Computed values

MACE-MPA-0 (machine-learned potential) run on AlInPSb (space group P222_1) finished: Debye characteristic temperature from elastic data = 266.3 K
SG4 run on GaRh2Zr (space group Immm) finished: volume = 15 A^3/atom